Crystal  Symmetry  Functional  Result
monoclinic Ca$_{2}$BO$_{3}$Cl  P2$_{1}$/c, no. 14  r2SCAN meta-GGA  rms displacement along one axis at 0 K (Ca) 0.048 Å; rms displacement along one axis at 0 K (B) 0.054 Å; rms displacement along one axis at 0 K (O) 0.059 Å; rms displacement along one axis at 0 K (Cl) 0.058 Å
NdTaO4  P2/c  r2SCAN meta-GGA  rms displacement along one axis at 0 K (Nd) 0.030 Å; rms displacement along one axis at 0 K (Ta) 0.027 Å; rms displacement along one axis at 0 K (O) 0.055 Å
trigonal PdNa$_{2}$C$_{2}$  P-3m1, no. 164  r2SCAN meta-GGA  rms displacement along one axis at 0 K (Na) 0.075 Å; rms displacement along one axis at 0 K (Pd) 0.045 Å; rms displacement along one axis at 0 K (C) 0.066 Å
rhombohedral SrNiSe$_{2}$O$_{8}$  R-3, no. 148  r2SCAN+U  rms displacement along one axis at 0 K (Sr) 0.050 Å; rms displacement along one axis at 0 K (Ni) 0.041 Å; rms displacement along one axis at 0 K (Se) 0.036 Å; rms displacement along one axis at 0 K (O) 0.062 Å
Cr2VS4  C2/m  r2SCAN meta-GGA  rms displacement along one axis at 0 K (Cr) 0.042 Å; rms displacement along one axis at 0 K (V) 0.043 Å; rms displacement along one axis at 0 K (S) 0.047 Å
low-temperature phase MnBi  P63/mmc  r2SCAN meta-GGA  rms displacement along one axis at 0 K (Mn) 0.049 Å; rms displacement along one axis at 0 K (Bi) 0.036 Å
cubic SnNa$_{8}$Sb$_{4}$  Fd-3m, no. 227  r2SCAN+rVV10  rms displacement along one axis at 0 K (Na) 0.079 Å; rms displacement along one axis at 0 K (Sn) 0.042 Å; rms displacement along one axis at 0 K (Sb) 0.044 Å
trigonal niobium subcarbide  P-3m1, no. 164  r2SCAN meta-GGA  rms displacement along one axis at 0 K (Nb) 0.031 Å; rms displacement along one axis at 0 K (C) 0.051 Å